Computed values

* hydroxylated α-cristobalite SiO2(101) (4.9 single silanols/nm²), MoCl5 adsorbed, at a gas pressure of 10 Pa, in a 1.63 nm² simulation cell: transition-state theory on r2SCAN+rVV10 (remark: not checked against measurements; includes a surface proton's move) lg θeq for molecular adsorption at 250 °C, with no reactions considered -4.7